Simulation summary

1. trigonal ditungsten carbide [P-31m], K on the W site (K_W), chemical potentials bounded by the elemental phases or spontaneous vacancy formation, competing compounds not considered: optB86b-vdW on r²SCAN geometries (remark: not checked against measurements) dissolution energy of K from bulk K (W-rich) 5.11 eV, dissolution energy of K from bulk K (C-rich) 5.03 eV
2. initially clean ZrN(100) after adsorption of 28.6 H atoms per nm², removal of one surface atom as NH3(g), cell area 0.84 nm²: RPBE//r²SCAN+rVV10 (remark: not checked against measurements; a rebuilt layer, which a real surface needn't reach; an upper bound) energy required for removal at the least strongly held site found, any ligands being taken from the surface 1.24 eV
3. gas-phase ligand exchange Ru(CH3)Cp(CO)2 + AlCl3 → RuCpCl(CO)2 + Al(CH3)Cl2: ωB97X-D3(BJ) interatomic distance R(Ru-Cl) of the newly created bond in the first product 2.37 Å, Mayer bond order between the newly bonded Ru and Cl atoms in the first product 0.89, net atomic charge of Ru in the first product by Hirshfeld partitioning 0.33 e, interatomic distance R(Al-C) of the newly created bond in the second product 1.93 Å, Al–C Mayer bond order in the second product (new bond) 1.13, Al Hirshfeld charge (product 2) 0.56 e
4. clean SrO-terminated (001) surface of tetragonal SrTiO3, etch step SF4(g) → F (on 2 Sr) + F (on 3 Sr and 1 Ti) + SF2 (on 2 O and 2 Sr), with the surface's Ti-O, Sr-O and Sr-O parted (SF4 breaking its S-F bond), cell area 1.21 nm²: RPBE//r²SCAN+rVV10 (remark: not checked against measurements) energy of the product relative to the separated reactants -4.06 eV